First-principles data

We ran mBJ on Mg3CdZn4Te8 (space group Pm) and found that its average electron effective mass is 0.20 mₑ.
We ran PBE on an isolated sheet of MoSnS₄ (remark: doubtful: the gap is so narrow that the bands may be inverted) and found that its average electron effective mass is 0.85 mₑ.